DFT results

optB88-vdW//rev-vdW-DF2 predicts that CH<sub>3</sub>CH<sub>2</sub>O adsorbed on CH<sub>2</sub>CHCHCH<sub>2</sub>-precovered Mo(110) with 1.8 CH<sub>2</sub>CHCHCH<sub>2</sub> per nm² (1.12 nm² cell) (remark: the same calculation in rev-vdW-DF2 missed its lab check on clean surfaces; the layer has a lower arrangement that the search missed) has a ΔE<sub>form</sub> with CH<sub>4</sub>, H<sub>2</sub>O and H<sub>2</sub> gases as the energy reference of -0.18 eV and a ΔΔE_ads vs. clean surface (positive = weaker binding) of 0.09 eV.